According to ωB97M-V/SMD//B3LYP-D4 with no outer waters, [Co(HO2)(H2O)5]2+ in water (octahedral, quintet, ligand bound by 1 O, protonated at O; ligand, in any protonation state: peroxide) (remark: a ligand is largely a radical, so the oxidation state is only formal) has a partial charge on Co from IAO population analysis of 1.44 e, a total IAO charge on coordinated HO2 of 0.00 e, a mean IAO fragment charge per aquo ligand of 0.11 e, an intrinsic atomic orbital (IAO) charge of the most positive hydrogen of 0.448 e and a net spin population (α − β) on Co of 2.80.
According to ωB97M-V/SMD//B3LYP-D4 with no outer waters, [Co(NO3)2(H2O)3]⁰(aq) (distorted pentagonal bipyramidal, quartet, ligand bound by 4 O; ligand, in any protonation state: nitrate) has a partial charge on Co from IAO population analysis of 1.42 e, an avg. IAO charge on a bound NO3 ligand of -0.84 e, a mean IAO fragment charge per aquo ligand of 0.09 e, an intrinsic atomic orbital (IAO) charge of the most positive hydrogen of 0.435 e and a net spin population (α − β) on Co of 2.79.